First-principles data

conversion of surface-bound HCOOH to surface-bound HCOO and one H adatom on Ru(10-15) with acac preadsorbed at an areal density of 1.8 nm⁻², 1.69 nm² cell, acac: acetylacetonate
functional: harmonic transition-state theory on rev-vdW-DF2
remark: this method missed its lab check on clean surfaces' barriers; the barrier may be far too high, as the path may not begin at the reactant's lowest pose; any barrier to entering the layer is left out
log10 γ (reaction probability per gas-phase collision with the surface, no blocking by the layer, 300 °C): 0.0

the reaction Ni(iPr-dad)2(g) + 3/4 [AlH(CH3)2]2(g) → NiAl(s) + 1/2 Al(CH3)3(g) + 4 CH3CH(CH3)NCH2(g) + 1/2 CH3CCH(g), iPr-dad: 1,4-diisopropyl-1,4-diazabutadiene
functional: r²SCAN+rVV10//rev-vdW-DF2
remark: this method missed its lab check, putting depositions too far uphill
reaction energy (electronic): 1.74 eV
Gibbs free energy of reaction at 200 °C and 1 bar partial pressure of each gas: -1.17 eV
Gibbs free energy of reaction at 300 °C and 1 bar partial pressure of each gas: -1.75 eV
Gibbs free energy of reaction at 400 °C and 1 bar partial pressure of each gas: -2.32 eV

an O vacancy near the interface of amorphous Y2O3 on amorphous SiO2, 2.7 Å into the amorphous Y2O3 from interface 1, at a site bonded to 4 Y
functional: HSE06
remark: one site in one model; not converged with the cell's size; this method missed its lab check
disproportionation energy U_eff for 2 D^q → D^(q+1) + D^(q−1), q = -1: 0.62 eV

θ-aluminum oxide [No. 12], Hf_Al-H_i complex, charge 0, Cs symmetry
functional: r2SCAN
mean bond length d_H–Al from the defect H to its 2 nearest Al atoms (100-atom host supercell, 1×1×1 k-mesh): 1.777 Å
total magnetic moment (spin contribution): 0 Bohr magnetons

near-interfacial N_Si defect with H incorporated in Si4O5N2-on-Si(001), 2.1 Å into the Si from interface 1
functional: HISS
remark: one site in one model; shallow levels aren't counted; the passivant doesn't stay bonded at the defect; includes a wider rearrangement of the stack
stable charge state throughout the Si band gap: 0.00 e

Si dangling bond back-bonded to three Si atoms near the SiO2/Si(001) interface, 0.7 Å into the Si from interface 2, total charge 0, reaction: Si-F + H2O → Si-OH + HF
functional: HISS
remark: one path at one site in one model; not checked against measurements
forward energy barrier: 1.27 eV
back-reaction barrier, Eb,rev: 1.03 eV
energy difference between final and initial states, E_f − Ei: 0.25 eV

Re [P63/mmc], Ga on Re's site
functional: r2SCAN
remark: not checked against measurements
dissolution energy of Ga, referenced to bulk Ga: 0.25 eV

reaction Pt(MeCp)(CH3)3* + O* → Pt(CH3)3* + cyclo[C(CH3)(O)CHCHCHCH]* on Pt(111)
functional: optB88-vdW//rev-vdW-DF2
remark: this method puts whole depositions too far uphill
energy of reaction with all species adsorbed separately: -2.06 eV

a shorted capacitor of wurtzite AlN (0001) between Ru(0001) electrodes, 8 cation planes thick, hcp Ru strained to fit the film, abrupt single-domain model, with 1/3 N removed for each outermost cation at its top interface, polarized away from the top interface, at the interface that the polarization points away from
functional: r²SCAN+rVV10
remark: not checked against measurements
N(film)–Ru(electrode) contacts per unit interface area: 24.0 per nm²
minimum d(N–Ru) across the interface (film N, electrode Ru): 2.37 Å
average length of interfacial contacts between N atoms of the film and Ru atoms of the electrode: 2.43 Å
Al(film)–Ru(electrode) contacts per unit interface area: 24.0 per nm²
minimum d(Al–Ru) across the interface (film Al, electrode Ru): 2.56 Å
average length of interfacial contacts between Al atoms of the film and Ru atoms of the electrode: 2.58 Å

16-formula-unit rock-salt MgO supercell with 2 Ga_Mg and 1 V_Mg, lowest arrangement found, stress-free, space group I4/mmm, pseudocubic axes a ≤ b ≤ c, single domain at 0 K and fixed strain
functional: PBEsol
remark: not checked against measurements; r2SCAN+rVV10 misses the rise in permittivity seen in real (Be,Mg)O films
dielectric constant along c between fields of ±1 MV/cm: 15.7
induced polarization ΔPc (E ∥ c, 1 MV/cm): 1.30 μC/cm²
c-axis energy storage density (ESD) at 1 MV/cm: 0.65 J/cm³

NbSi2 (niobium disilicide) [No. 180], free-standing [10-10] nanowire (d = 0.97 nm), 42 atoms per repeat, as Nb14Si28, 300 K, current along the wire, by projection on atomic spheres
functional: r2SCAN
ballistic conductance projected onto the under-coordinated atoms, normalised to the total: 82.0 %

amorphous InGaO_x (In/Ga = 1/5), Ga atom (neighbours O at 1.83, 1.84 and 1.87 Å; H at 1.62 Å; nearest metal Ga at 3.08 Å; 1.62 Å from the defect) at interstitial H (charge -1; as H on metal; nearest metals Ga at 1.6 Å, In at 2.0 Å, In at 3.3 Å, Ga at 3.4 Å and Ga at 3.5 Å)
functional: LAK on r²SCAN geometries
remark: such values missed their lab check; a learned potential made the glass; usually not the lowest form at this charge; the sign means little, as η is near 1
quadrupole interaction constant C_Q of the ⁷¹Ga nucleus: 8.9 MHz
quadrupolar asymmetry: 0.93

[Pb(H2PO4)2(H2O)3] species in an aqueous medium, roughly square pyramidal, singlet, ligand bound by 2 phosphoryl O, protonated at phosphoryl O ×4; ligand, in any protonation state: phosphate
functional: B3LYP-D4/C-PCM with no outer waters
d_min(Pb–Ophosphoryl): 2.452 Å
d_max(Pb–O_phosphoryl): 2.486 Å
shortest bond distance between lead and an aqua ligand: 2.632 Å
max. lead–water bond length r(Pb–Ow): 2.706 Å

wurtzite GaN [P63mc], Be on Ga's site next to Zn on Ga's site, net spin 1 μB at charge +1 and 0 μB at charge 0
functional: DD-r²SCAN
remark: one charge is never the lowest (negative U); from an extrapolated curve; such values missed their lab check
lattice relaxation energy in charge state +1, starting from the relaxed structure of charge state 0: 1.12 eV
Huang–Rhys factor in charge state +1, starting from the geometry of charge state 0: 20

amorphous InZnO_x (In/Zn = 1/2), O atom (bonded to 1 In and 4 Zn; to 1 In and 3 Zn without the defect; 3.03 Å from the defect) at an O vacancy holding one H (charge -1; as H on metal; the missing O was bonded to 4 Zn; nearest metals Zn at 1.7 Å, Zn at 1.8 Å, Zn at 2.3 Å, Zn at 3.2 Å and Zn at 3.4 Å)
functional: r2SCAN
remark: such values missed their lab check; a learned potential made the glass; it may ionize in a larger cell; metals trap two of the electrons, and in HSE06 such forms are almost never as stable as charge +1; includes a lasting rearrangement of the glass
¹⁷O C_Q: -3.36 MHz
quadrupolar asymmetry: 0.80

CoSi2 [Fm-3m], randomly placed Ga atoms on Si sites, 2.9 per 100 lattice sites, or 4% of the Si sites
functional: PBEsol
typical nearest-neighbour Ga–Ga separation: 4.12 Å
typical distance d(Ga–Co) to the closest Co atom: 2.37 Å
typical distance d(Ga–Si) to the closest Si atom: 2.67 Å
typical nearest-neighbour Co–Co separation: 3.71 Å
typical distance d(Co–Si) to the closest Si atom: 2.30 Å
typical nearest-neighbour Si–Si separation: 2.64 Å

Pt-site Fe in free-standing 1T-PtS2 single layer
functional: dielectric-dependent range-separated hybrid r²SCAN
stable charge state at midgap Fermi level: 0.00 e
most positive thermodynamically stable charge: 1 e
q_min (stable charge states): -1 e

an SnS-type monolayer of SnTe, at +4% biaxial strain, in a form that is relaxed from a start with the two planes slid opposite ways, and the metals close together between the chalcogens, on the polar form's lattice
functional: r²SCAN+rVV10
remark: not checked against measurements
relative energy (polar phase set to zero): 159.26 meV per 4-atom cell

polar orthorhombic (Pca21) Hf0.25Zr0.75O2 with Ga on 6.25% of the cation sites and compensating vacancies on 1.56% of the O sites, stress-free, one quasi-random Zr23Hf7Ga2O63 cell, uniform polarization reversal through the tetragonal structure
functional: r²SCAN+rVV10
remark: not checked against measurements; the reversed state isn't stable
activation energy to reach the tetragonal phase: 16.1 meV per formula unit

Ta2AlC [P63/mmc], Mo on Al's site
functional: r2SCAN
atomic magnetic moment of molybdenum: 0 Bohr magnetons
Ω_rel: 2.9 Å³
shortest Mo-Ta interatomic distance: 2.86 Å
shortest Mo-Al interatomic distance: 3.00 Å

amorphous-phase InGaZnO4, O atom (bonded to 2 Ga and 1 Zn; 3.54 Å from the defect) at an O vacancy (charge +2; the missing O was bonded to 3 In; nearest metals In at 2.1 Å, In at 2.2 Å, In at 2.4 Å, Ga at 3.2 Å and In at 3.3 Å)
functional: LAK on r²SCAN geometries
remark: such values missed their lab check; a learned potential made the glass
¹⁷O C_Q: 5.35 MHz

adsorbed W monomer at a type-B step (triangular microfacet) on Mg(0001)
functional: PBEsol
remark: the same calculation in r2SCAN+rVV10 missed its lab check on metal adatoms; the adatom is metastable, as it's lower once it enters or rearranges the surface; functionals disagree on its spin
energy change on adsorbing a free atom at the step's foot (negative if bound): -3.970 eV

a single Cr adatom at an A step (with a square microfacet) of Ir(111)
functional: transition-state theory on PBEsol with r²SCAN+rVV10's prefactor
remark: the same calculation in r2SCAN+rVV10 missed its lab check on barriers
per-path rate constant for adatom hopping on the terrace at 25 °C: 2.2e+08 s⁻¹
per-path rate constant for adatom hopping on the terrace at 100 °C: 1.4e+09 s⁻¹
per-path rate constant for adatom hopping on the terrace at 250 °C: 1.2e+10 s⁻¹
per-path rate constant for adatom hopping on the terrace at 400 °C: 3.9e+10 s⁻¹

a-InGaZnO (In:Ga:Zn = 3:1:1), O atom (bonded to 4 In at 2.10 to 2.40 Å), defect-free, quenched sample 6
functional: r2SCAN
remark: such values missed their lab check; a learned potential made the glass
¹⁷O C_Q: 1.96 MHz
quadrupolar asymmetry: 0.87

4H-SiC (P63mc) with a substitutional Mg concentration of 1.3×10²¹/cm³ (2.78% of Si lattice sites), periodic array of neutral dopants, site beside 4 C (quasi-cubic), at the undoped r2SCAN lattice, site symmetry 3m, no spin-orbit coupling
functional: LAK on r²SCAN geometries
remark: not checked against measurements; another form is close in energy, and other methods may prefer it
net magnetic moment per dopant: 2 Bohr magnetons
μ(Mg): 0.06 Bohr magnetons
mag. moment on the atoms bonded to Mg: 0.74 Bohr magnetons

the reaction Si2H6* + F* → SiH3SiH2* + HF* on Ru/Si-terminated CsCl-type RuSi(110) precovered with 12.3 F per nm², 0.97 nm² cell
functional: rev-vdW-DF2
remark: this method missed its lab check on clean surfaces' barriers; the layer has a lower arrangement that the search missed; the surface itself rearranges; the layer rearranges into a lower form than its reference; may include a further rebuilding of the surface; only an estimate, as no saddle converged; it binds differently on the clean surface
transition-state destabilisation relative to the clean surface, both energies referenced to the gas (positive = less stable): 2.64 eV

reaction Ti(N(CH3)2)3(Cp)* + H* → Ti(N(CH3)2)3* + CpH* on Si-terminated TiSi(210) (axes b < c < a)
functional: r²SCAN+rVV10//rev-vdW-DF2
remark: the same calculation in rev-vdW-DF2 missed its lab check; the path may rise further; a lower path, on which other bonds change too, may exist; an H atom lies under the surface at this top, so a lower path may exist; only an estimate, as no saddle converged
activation energy relative to the separately adsorbed reactants: 1.01 eV

amorphous In-Ga-Zn oxide (In:Ga:Zn = 1:1:2), O atom (bonded to 3 In and 1 Zn; 3.51 Å from the defect) at interstitial H (charge +1; as a hydroxyl; nearest metals Ga at 2.5 Å, In at 2.6 Å, In at 2.7 Å, Ga at 2.9 Å and Zn at 3.0 Å)
functional: LAK on r²SCAN geometries
remark: such values missed their lab check; a learned potential made the glass
¹⁷O C_Q: -2.20 MHz

an extra H atom in amorphous Ta50C25N25, mean over cells, no tunneling
functional: RPBE + harmonic transition-state theory on rescaled r²SCAN geometries and vibrations
remark: not checked against measurements; the chain of hops may not join up in DFT; a cell of the glass isn't fully settled; the settled glass's own saddles weren't calculated, which makes the barrier unsure; for H in metallic glasses such barriers are mostly above the measured ones; a learned potential made the glass; may be off by several orders of magnitude
decimal logarithm of diffusivity D in m²·s⁻¹ at T = 25 °C: -30.9
decimal logarithm of diffusivity D in m²·s⁻¹ at T = 100 °C: -26.0
decimal logarithm of diffusivity D in m²·s⁻¹ at T = 400 °C: -17.2

a-InGaZnO (In:Ga:Zn = 1:3:6), O atom (bonded to 2 Ga and 1 Zn; 3.69 Å from the defect) at an O vacancy holding two H (charge +2; as one H on metal and a hydroxyl; the missing O was bonded to 4 Zn; nearest metals Zn at 1.8 Å, Zn at 2.1 Å, Zn at 2.7 Å, Zn at 2.9 Å and Ga at 3.5 Å)
functional: r2SCAN
remark: such values missed their lab check; a learned potential made the glass
¹⁷O C_Q: 5.21 MHz
quadrupolar asymmetry: 0.50

quartz (silicon dioxide) [No. 154], B_Si-Cu_i complex, net spin 0 μB at charge 0 and 1 μB at charge -1
functional: HSE06
remark: one charge is never the lowest (negative U)
(0/1-) level relative to the valence band maximum: 7.15 eV
(0/1-) level's depth below the conduction band minimum: 0.67 eV

polar orthorhombic hafnia [No. 29], point defect Mg_Hf, net spin 0 μB at charge 0 and 1 μB at charge -1
functional: r2SCAN
remark: one charge is never the lowest (negative U); one vibration describes it poorly; such barriers missed their lab check, and real ones can be far lower
classical hole capture barrier at charge -1 from the configuration coordinate diagram: 0.55 eV